DFT results

silicon-I, Ni interstitial adjacent to a substitutional Sn atom by HSE -> pair binding energy (Fermi energy at the valence band edge, isolated defects minus complex) 0.02 eV
bixbyite In2O3 [Ia-3], Hf on In's site next to Zr on In's site by HSE -> pair binding energy (Fermi level at the host's own trapped hole's level, isolated defects minus complex) -0.28 eV, pair binding energy (Fermi energy at mid-gap, isolated defects minus complex) -0.28 eV, pair binding energy (Fermi energy at the conduction band edge, isolated defects minus complex) -0.28 eV, pair binding energy (neutral pair from neutral constituents, isolated defects minus complex) -0.28 eV
monoclinic hafnium oxide, Mg dopant on a Hf site adjacent to a F dopant on an O site by HSE (remark: the host may rearrange around F_O–Mg_Hf(+1)) -> pair binding energy (F_{O}[+1] + Mg_{Hf}[0] -> (F_{O}–Mg_{Hf})[+1], isolated defects minus complex) 0.54 eV
HZO (HfZrO4) [Pc, no. 7], La dopant on a Zr site adjacent to a C dopant on an O site, an ordered alloy by HSE -> pair binding energy (C_{O}[+2] + La_{Zr}[−1] -> (C_{O}–La_{Zr})[+1], isolated defects minus complex) 0.94 eV, pair binding energy (C_{O}[+1] + La_{Zr}[−1] -> (C_{O}–La_{Zr})[0], isolated defects minus complex) 0.81 eV, pair binding energy (C_{O}[0] + La_{Zr}[−1] -> (C_{O}–La_{Zr})[−1], isolated defects minus complex) 0.59 eV, pair binding energy (C_{O}[−2] + La_{Zr}[−1] -> (C_{O}–La_{Zr})[−3], isolated defects minus complex) -0.87 eV